First-principles data

At the r2SCAN level, an O atom (bonded to 2 In and 2 Ga; 2.72 Å from the defect) at an O vacancy holding one H (charge -1; as H on metal; the missing O was bonded to 2 In and 2 Ga; nearest metals Ga at 1.6 Å, Ga at 1.7 Å, In at 2.5 Å, In at 2.9 Å and In at 3.5 Å) in amorphous In-Ga-Zn oxide (In:Ga:Zn = 3:2:1) (remark: such values missed their lab check; a learned potential made the glass; metals trap two of the electrons, and in HSE06 such forms are almost never as stable as charge +1; includes a lasting rearrangement of the glass; the sign means little, as η is near 1) shows a C_Q(¹⁷O) of 2.21 MHz and an EFG tensor asymmetry of 0.96.